DFT results

PBEsol predicts that diffusion of the pair of substitutional Cu and a vacancy on Ta sites along the (10-12) twin boundary in WC-type TaN (remark: not checked against measurements; the defect probably lies lower away from the boundary; not relaxed in its magnetic state) has a segregation energy relative to the same defect in bulk TaN (negative = favourable) of -1.08 eV.